DFT results

K2O5SiTi (space group C2/m, no. 12), compare: mixture
functional: RPBE against the same mixture
ΔE_RPBE vs. competing-phase mixture: -52 meV atom⁻¹

CaLaF5 (space group I41md)
functional: r²SCAN
volumetric mass density: 5.01 g/cm3
decomposition energy (negative if stable): 79 meV atom⁻¹
cohesive energy E_c: 5.80 eV per atom